Calculated properties

- Sr<sub>2</sub>Na<sub>2</sub>NiO<sub>2</sub>Se<sub>2</sub> in I4/mmm, no. 139: GGA-PBEsol formation energy -1.52 eV per atom
- Cd<sub>3</sub>ZnSeTe<sub>3</sub> in R3m, no. 160: Stillinger-Weber (force field) lowest optical phonon at the zone centre (negative if imaginary) 39.61 cm⁻¹
- Ta<sub>3</sub>W<sub>2</sub>Mo in P2/m, no. 10: PET-OMat-S (machine-learned potential) lowest optical phonon at the zone centre (negative if imaginary) 94.06 cm⁻¹
- MoIr2CuAl4 in P4mm: PET-OMat-S (machine-learned potential) (remark: without LO-TO splitting) highest zone-center phonon 404 cm⁻¹